DFT results

| compound | system | functional | remark | segregation energy relative to the middle of the film (negative = favorable) [eV per Y] |
|---|---|---|---|---|
| substrate-free ZrO2 film 6 cation layers thick, cut parallel to the (-111) plane of the monoclinic P21/c crystal | 2×1 cell, bare, 2 Y and 1 V_O per 89 Å² cell with Y substituted for Zr, dopants in the outermost cation layer | one-shot HSE06 on r2SCAN+rVV10 orbitals and geometries | the same calculation in r2SCAN+rVV10 missed its lab check | -1.044 |